crystal & space group & case & functional & result \\
\hline
Ga2HfO5 & No. 12 & temperature: 300 & Boltzmann equation in r²SCAN & isotropic average of the lattice thermal conductivity at 300 K at the r2SCAN level 7.9 W/(m·K); r2SCAN BTE phonon thermal conductivity κph in the direction of poorest heat conduction at 300 K 3.75 W/(m·K); lattice thermal conductivity anisotropy ratio κ_max/κ_min at 300 K (BTE, r2SCAN) 3.54; r2SCAN BTE mode-averaged phonon linewidth normalized by frequency at 300 K 1.79 %; coherence fraction κC/(κP + κC) at 300 K from r2SCAN BTE calculations 4.43 % \\
Mg2TaVO6 & No. 146 & - & r²SCAN+U & volumetric mass density 5.87 g/cc; E_compound − E_competing phases 25 meV atom⁻¹ \\
LiPd2Ga & No. 139 & - & r2SCAN & volumetric mass density 8.89 g/cc; cohesive energy of the solid 3.86 eV per atom; electronic density of states at the Fermi level N(EF) 0.217 per eV per atom \\
Ta4OsSi3 & No. 140 & - & r2SCAN & slope of wavenumber versus pressure for the highest mode at the Brillouin zone centre 3.30 cm⁻¹ per GPa; Gruneisen parameter of the highest-frequency Gamma-point phonon 1.65; pressure-induced shift rate of the highest-frequency Raman peak 3.30 cm⁻¹ per GPa; minimum Grüneisen parameter of zone-center modes above 50 cm⁻¹ 1.19; bulk modulus under hydrostatic pressure 239 GPa; highest Γ-point phonon frequency without LO–TO splitting 477 cm-1 \\
Pd3As2Se & No. 194 & - & r2SCAN & magnetization M 0.00 μB per atom \\
half-Heusler VFeSb & - & - & r2SCAN & formation energy per atom -0.12 eV per atom \\
CsRhTe2 & No. 194 & temperature: 600, bands: hse06, doping: 21 & Boltzmann transport at a constant relaxation time (r²SCAN's bands fitted to HSE06's, with spin-orbit coupling) & Seebeck coefficient at 600 K and a hole concentration of 10²¹ cm⁻³ in the constant relaxation time approximation 86 μV/K; conductivity effective mass m*c at 600 K for a hole concentration of 10²¹ cm⁻³ 1.21 m_0; Nv*K* (p = 10²¹ cm⁻³, T = 600 K) 1.4; p-type PF_max (600 K, τ = 10 fs) 24.2 μW/(cm K²); best-axis power factor S²σ at optimal hole doping at 600 K for a relaxation time of 10 fs 28.5 μW/(cm K²); peak σS² along the most favourable axis relative to σS² along the least favourable axis at equal p-type doping (600 K) 1.8 \\
Sc2Zr3Sn3B & No. 193 & - & r2SCAN & calculated band gap 0.00 eV \\
RbCu6As2 & No. 139 & - & phonons alone in r²SCAN, at 300 K & electron mean free path λ at 300 K (r2SCAN) 5.4 nm \\
KAsTeS & No. 9 & - & r²SCAN+rVV10 & V/N 30.9 Å³/atom \\
BeInAsTe (11-20) surface & No. 160 & - & r²SCAN+rVV10 & E_surf 0.59 J/m² \\
PbSn3Se4 & No. 11 & temperature: 300 & r²SCAN+rVV10 & largest principal value of the r2SCAN BTE lattice thermal conductivity tensor at 300 K 1.78 W/(m·K); Tr(κL)/3 of the isotopically pure material at 300 K (BTE, r2SCAN functional) 1.16 W/(m·K); four-phonon contribution to the total scattering rate of heat-carrying phonons at 300 K (BTE, r2SCAN) 12.0 %; Λ at κ_cum/κL = 0.5 (r2SCAN phonon BTE, 300 K) 13.9 nm; κL along a at 300 K (BTE, r2SCAN) 0.68 W/(m·K); κL along b at 300 K (r2SCAN, phonon BTE) 1.78 W/(m·K) \\